{"compound": "VCo3", "space_group": "I4/mmm", "method": "PBEsol", "longitudinal sound speed in the polycrystalline material [km/s]": 6.719, "transverse wave speed cT in a polycrystalline solid [km/s]": 3.768, "θD^el [K]": 568.4}
{"compound": "In5AlP3Sb3", "space_group": "P3m1", "method": "WC", "remark": "doubtful: it includes the strain energy of another functional's geometry", "enthalpy of formation [eV per atom]": -0.1}
{"compound": "Hf8CoPd3", "space_group": "P4/mmm", "method": "PBEsol", "average DOS within approximately ±0.4 eV of the Fermi level [states/eV per atom]": 0.772, "degree of spin polarisation around EF [%]": -3.48}
{"compound": "HfSiO4", "space_group": "Cmmm", "system": "+2.4% (010) biaxial strain, out-of-plane dimension fixed", "method": "HSE06", "remark": "doubtful: two programs disagree under PBEsol", "E_strained − E_unstrained [meV per atom]": 27.73}